Simulation summary

formula  symmetry  case  method  result
Ca₂MgO₂Cl₂  I4/mmm  -  r²SCAN+rVV10  density 3.08 g/cm³; energy above competing phases 74 meV/atom; cohesive energy 5.03 eV/atom
KTiO2  R-3m  no spin  PBE  density 3.92 g/cm³; cohesive energy 5.41 eV/atom; states at Fermi level 0.66 per eV per atom